r²SCAN+rVV10 run on AlN(0001) with 3/4 ML NH2 and 1/4 ML NH3 on the top-layer Al atoms, reaction N-H* + Hf(MeCp)2Me2 → N-Hf(MeCp)Me2* + MeCpH (Hf(MeCp)2Me2 = dimethylbis(methylcyclopentadienyl)hafnium), 1.00 nm² supercell (remark: the polar slab has an unscreened field) finished: length of the new Hf-N bond in the product = 2.34 Å
r²SCAN+rVV10 run on amorphous HfO2 with 6.7 OH per nm², reaction OH* + imidazole → N2C3H3* + H2O, 1.19 nm² cell (remark: one patch of a glass that a learned potential made; other bonds change too) finished: length of the new Hf-N bond in the product = 2.28 Å
r²SCAN+rVV10 run on Si(100)-(2×1), with one NH2 and one H on each dimer, and every NH2 on the same side of the row, reaction N-H* + HfCl4 → N-HfCl3* + HCl (first ligand exchange), 1.18 nm² cell finished: length of the new Hf-N bond in the product = 1.99 Å